Simulation summary

1. OH-terminated α-Al$_{2}$O$_{3}$(0001) with 15.3 bridging OH nm⁻², band of the O-H stretch of weakly hydrogen-bonded OH bonded to two Al (the higher in wavenumber of 2 such; one mode per cell) at the reacting site before the step O-SiMe3* + AlMe3 → O-AlMe2* + SiMe4 (earlier: SiMe3(NMe2) binds at O-H and loses NMe2 as HNMe2), 1.4 nm² supercell: DFT (PBEsol) (remark: not checked against measurements) infrared intensity per cell for polarization perpendicular to the surface 61 km/mol
2. otherwise H-covered Si(110), band of the antisymmetric deformation of SiH3 bonded to Si (2 modes per cell) at the reacting site after the step SiH4(g) → SiH3* + H* (at two bonded surface atoms (bare Si and bare Si)), 1.3 nm² cell: r2SCAN+rVV10 (remark: not checked against measurements; the product may have lower forms) infrared intensity per cell for polarization perpendicular to the surface 2.8 km/mol
3. (0001) face of beta-Si$_{3}$N$_{4}$ carrying 6.0 NH$_{2}$ sites and 6.0 NH sites per nm², band of the bend of NH bonded to two Si (the lower in wavenumber of 2 such; one mode per cell) at the reacting site after the step N-H* + MoF6 → N-MoF5* + HF, 1.5 nm² supercell: r2SCAN+rVV10 (remark: not checked against measurements; other bonds also changed, which the equation doesn't show; the product may have lower forms) infrared intensity per cell for polarization perpendicular to the surface 0.1 km/mol
4. OH-terminated α-cristobalite SiO$_{2}$(101) with 4.9 single Si-OH groups per nm², band of the bend of OH bonded to C and Hf (the lower in wavenumber of 2 such; one mode per cell) at the reacting site after the step O-HfCl3* + glycol → O-HfCl2(OCH2CH2OH)* + HCl (earlier: HfCl4 binds at O-H and loses Cl as HCl), 1.6 nm² supercell: DFT (PBEsol) (remark: not checked against measurements; another conformer than in r2SCAN+rVV10; the product may have lower forms; less sure, as it couples to atoms that were held; rough, from few k-points) infrared intensity per cell, sum of the two in-plane polarizations 69 km/mol
5. Ru(0001), with a quarter layer of O in hcp hollows (2×2), band of the scissor of CH2 bonded to C and two Ru (mixed with the antisymmetric deformation of CH3 bonded to C; one mode per cell) at the reacting site after the step ZnEt2 → ZnEt* + Et*, 1.0 nm² cell: DFT (PBEsol) (remark: not checked against measurements; the product may have lower forms) infrared intensity per cell for polarization perpendicular to the surface 3.6 km/mol
6. adsorbate-free W(110), band of the C-C stretch of CH bonded to two C and W (mixed with the bend of CH bonded to two C and W; the higher in wavenumber of 2 such; 2 modes per cell) at the reacting site after the step RuCp2 → Ru(C5H5)* + C5H5*, 1.1 nm² supercell: DFT (PBEsol) (remark: not checked against measurements; the product may have lower forms) infrared intensity per cell for polarization perpendicular to the surface 0.1 km/mol
7. a-InGaZnO$_{4}$ surface at a coverage of 6.9 OH/nm², band of the Ga-O stretch of OH bonded to Ga and In (one mode per cell) at the reacting site before the step O-GaMe2* + H2O → O-GaMe(OH)* + CH4 (earlier: GaMe3 binds at O-H and loses Me as CH4), 1.2 nm² supercell: DFT (PBEsol) (remark: not checked against measurements; one small patch, and a learned potential made the glass; noisy force constants; less sure, as it couples to atoms that were held) infrared intensity per cell for polarization perpendicular to the surface 1.9 km/mol
8. hydroxylated monoclinic HfO2(-111), with 2.3 terminal OH and 2.3 bridging OH per nm², band of the O-H stretch of hydrogen-bonded OH bonded to two Hf (the highest in wavenumber of 3 such; one mode per cell) at the reacting site after the step O-H* + TaCl5 → O-TaCl4* + HCl, 1.3 nm² cell: DFT (PBEsol) (remark: not checked against measurements; the product may have lower forms) infrared intensity per cell for polarization perpendicular to the surface 290 km/mol